{"formula": "a-Al2O3 on (-201)-oriented β-Ga2O3", "case": "Al atom (bonded to 4 O at 1.85 to 1.93 Å; 1.7 Å from the defect's centre; 4.1 Å into the amorphous Al2O3 from the interface) at an O vacancy (charge 0; 4.4 Å into the amorphous Al2O3 from the interface) in a stack", "xc": "HSE06 ΔSCF", "remark": "atoms' shifts narrowly missed their lab check; one small model of the interface; the glass has partly ordered; the frozen core made Al's shifts 12% off in test molecules", "Al 2p core-electron binding energy shift (ΔCEBE), zeroed at the interior average of the amorphous Al2O3 film without the defect [eV]": -0.98}
{"formula": "bilayer of a-HfO2 on top of a-Al2O3", "case": "Al atom (bonded to 5 O at 1.74 to 2.03 Å; 3.1 Å from the defect's centre; 0.9 Å into the amorphous Al2O3 from the interface) at an O vacancy with added H (charge +1; 0.5 Å into the amorphous HfO2 from the interface) in a stack", "xc": "HSE06 ΔSCF", "remark": "atoms' shifts narrowly missed their lab check; one small model of the interface; includes a wider rearrangement of the stack; atoms move off their sites; the frozen core made Al's shifts 12% off in test molecules", "Al 2p core-electron binding energy shift (ΔCEBE), zeroed at the interior average of the amorphous Al2O3 film without the defect [eV]": -0.23}
{"formula": "rhombohedral lanthanum aluminium oxide", "case": "O vacancy defect paired with a N-for-O substitution, charge +3, atom: Al with 4 O at 1.75 to 1.84 Å and 1 N at 1.87 Å, 1.9 Å from the defect", "xc": "PBEsol ΔSCF on r2SCAN geometries", "remark": "such values missed their lab check, which had only other elements", "ΔBE(Al 2p) vs. defect-free bulk [eV]": -0.01}
{"formula": "zinc blende aluminium arsenide", "case": "As vacancy defect paired with a Be-for-Al substitution, charge +2, atom: Al with 3 As at 2.39 Å, 3.0 Å from the defect", "xc": "PBEsol ΔSCF on r2SCAN geometries", "remark": "such values missed their lab check, which had only other elements; one k-point can split like atoms by about 0.3 eV", "ΔBE(Al 2p) vs. defect-free bulk [eV]": 1.06}